First-principles data

HSE06+D3(BJ) gives 3R-MoS2 ((0001) biaxial strain, ε = -1.6%) a calculated bandgap energy of 1.55 eV. DFT (LDA) gives rutile NbO2 (using the MoO2 cell parameters) an electronic density of states near the Fermi level (within about 0.2 eV) of 0.791 states/eV per atom. DFT (PBEsol) predicts that Sr2Cu2Zn in Immm (remark: without LO-TO splitting) has a highest Γ-point phonon frequency of 222 cm⁻¹. DFT (PBEsol) gives La3YO8 in No. 8 a V/N of 14.4 A^3/atom. r2SCAN+D3(BJ)-ATM gives o-HfO2 in No. 29 (remark: doubtful: it includes the strain energy of another functional's geometry) a formation energy from the elements of -3.81 eV atom⁻¹. In the lab, HfO2 (hafnia) shows a formation enthalpy of -1113 kJ/mol (298.15 K). PET-OMat-S+D3(BJ) (machine-learned potential) predicts that GaCl2I in No. 12 (remark: without LO-TO splitting) has a highest Γ-point phonon frequency of 396 cm⁻¹. mBEEF predicts that ZrTiMoN3 in P312 has an electronic density of states near the Fermi level (within about 0.4 eV) of 0.412 states/eV per atom. MACE-MPA-0 (machine-learned potential) gives CrWPt10 in I4/mmm a transverse sound velocity vt of the polycrystalline aggregate of 1.881 km/s and a θD from elastic constants of 253.9 K. DFT (PBEsol) gives Sn2ClF5 in No. 107 a V/N of 22.2 A^3/atom. DFT (r2SCAN) predicts that Ba4TeO3 in No. 221 has an electron effective mass m* of 0.45 m_e. DFT (PBEsol) predicts that NbCo3Si4 in R3 has a lowest optical phonon frequency at Γ (imaginary shown as negative) of 118.0 cm⁻¹. MACE-MPA-0 (machine-learned potential) predicts that AgSi in Immm has a lowest optical phonon frequency at Γ (imaginary shown as negative) of 44.68 cm⁻¹. TASK predicts that MgCdZn4Te6 in P3m1 has a calculated bandgap energy of 2.25 eV. MACE-MPA-0 (machine-learned potential) predicts that PbCd2SeTe2 in No. 8 has a V/N of 38.0 A^3/atom. DFT (r2SCAN) gives TlMgScI2Br4 in C2 a lowest optical phonon frequency at Γ (imaginary shown as negative) of 29.76 cm⁻¹, a mean clamped-ion dielectric constant of 3.865 and a n_avg (long-wavelength limit, mean over directions) of 1.966. DFT (PBEsol) predicts that BeCdZn2Te4 in No. 160 has a directional harmonic mean hole mass ⟨1/mh*⟩⁻¹ of 0.256 m_e, a VRH shear modulus G of 22.28 GPa, a Young's modulus (Voigt–Reuss–Hill average) of 58.05 GPa, a second-order elastic constant C11 of 80.12 GPa and a second-order elastic constant C12 of 32.14 GPa.